Simulation summary

Formula & Space group & Theory & Remark & Result \\
\hline
ordered Hg0.5Zn0.5Se0.5S0.5 & No. 160 & SevenNet-l3i5 (machine-learned potential) & - & shear modulus (Hill average) 15.91 GPa; Young's modulus (Hill average) 43.05 GPa; elastic constant C11 68.55 GPa; elastic constant C12 35.35 GPa; elastic constant C13 34.70 GPa; elastic constant C33 96.39 GPa \\
In2GaAlP4 & Pmm2 & DFT-PBE & - & shear modulus (Hill average) 38.69 GPa; Young's modulus (Hill average) 97.78 GPa; Poisson's ratio (Hill average) 0.263; Vickers hardness (empirical estimate) 5.843 GPa; longitudinal speed of sound in a polycrystal 5.502 km/s; transverse speed of sound in a polycrystal 3.118 km/s \\
ordered Ga0.5Al0.5P0.5Sb0.5 & No. 160 & DFT-PBE & - & shear modulus (Hill average) 36.98 GPa; Young's modulus (Hill average) 92.17 GPa; elastic constant C11 116.4 GPa; elastic constant C12 35.45 GPa; elastic constant C13 28.66 GPa \\
ScBi2FeO6 & No. 146 & CHGNet 0.3.0 (machine-learned potential) & not the ground state & shear modulus (Hill average) 38.47 GPa; Young's modulus (Hill average) 100.3 GPa; elastic constant C11 160.3 GPa; elastic constant C12 84.77 GPa; elastic constant C13 50.99 GPa; elastic constant C33 104.9 GPa \\
Hg4ZnSe5 & R3m & Stillinger-Weber (force field) & - & shear modulus (Hill average) 19.85 GPa; Young's modulus (Hill average) 53.12 GPa; elastic constant C11 87.38 GPa; elastic constant C12 42.71 GPa; elastic constant C13 37.47 GPa; elastic constant C33 82.37 GPa \\
ordered Cd0.5Hg0.5ZnPBr0.25Cl0.75 & No. 42 & PET-OMAD-S (machine-learned potential) & - & shear modulus (Hill average) 14.43 GPa; Young's modulus (Hill average) 38.33 GPa; highest zone-centre vibration of the computed cell 386.1 cm⁻¹; energy of mixing from CdHgZn2P2Br2 and CdHgZn2P2Cl2 in the Pmm2 structure -0.682 meV/atom; Poisson's ratio (Hill average) 0.328; longitudinal speed of sound in a polycrystal 3.344 km/s \\
TiAgAl2 & No. 123 & PET-OMAD-S (machine-learned potential) & - & shear modulus (Hill average) 52.04 GPa; Young's modulus (Hill average) 134.1 GPa; elastic constant C11 183.7 GPa; elastic constant C12 48.61 GPa; elastic constant C13 88.88 GPa; elastic constant C33 132.7 GPa \\
CdAl7 & No. 10 & MACE-MPA-0 (machine-learned potential) & - & shear modulus (Hill average) 19.95 GPa; Young's modulus (Hill average) 55.02 GPa \\